Simulation summary

* InPt2Y [Amm2, No. 38]: r²SCAN imaginary part of the interband dielectric function at 3 eV 15, imaginary part of the interband dielectric function at 5 eV 7.7
* Al4Cr2Zr [I4/mmm, No. 139]: r²SCAN imaginary part of the interband dielectric function at 3 eV 18, imaginary part of the interband dielectric function at 5 eV 10
* Ni3Bi2Se2 [C2/m]: r²SCAN imaginary part of the interband dielectric function at 3 eV 13, imaginary part of the interband dielectric function at 5 eV 7.8
* anticotunnite magnesium germanide: r²SCAN imaginary part of the interband dielectric function at 0.5 eV 3.5, imaginary part of the interband dielectric function at 0.75 eV 1.5, imaginary part of the interband dielectric function at 1 eV 3.5, imaginary part of the interband dielectric function at 1.25 eV 9.5, imaginary part of the interband dielectric function at 1.5 eV 16, imaginary part of the interband dielectric function at 2 eV 30
* Ba3Pt2Sr2 [C2/m, No. 12]: r²SCAN imaginary part of the interband dielectric function at 0.5 eV 45, imaginary part of the interband dielectric function at 0.75 eV 36, imaginary part of the interband dielectric function at 1 eV 29, imaginary part of the interband dielectric function at 1.25 eV 24, imaginary part of the interband dielectric function at 1.5 eV 17, imaginary part of the interband dielectric function at 2 eV 8.9
* Ag2Au15Ba2 [R-3m, No. 166]: r²SCAN imaginary part of the interband dielectric function at 0.5 eV 146, imaginary part of the interband dielectric function at 0.75 eV 66, imaginary part of the interband dielectric function at 1 eV 29, imaginary part of the interband dielectric function at 1.25 eV 20, imaginary part of the interband dielectric function at 1.5 eV 17, imaginary part of the interband dielectric function at 2 eV 10
* BaRh2GeAs [I4mm]: r²SCAN imaginary part of the interband dielectric function at 3 eV 9.1, imaginary part of the interband dielectric function at 5 eV 6.5
* BaNiRhSr [R3m, No. 160]: r2SCAN+rVV10 imaginary part of the interband dielectric function at 0.5 eV 15, imaginary part of the interband dielectric function at 0.75 eV 21, imaginary part of the interband dielectric function at 1 eV 25, imaginary part of the interband dielectric function at 1.25 eV 21, imaginary part of the interband dielectric function at 1.5 eV 17, imaginary part of the interband dielectric function at 2 eV 12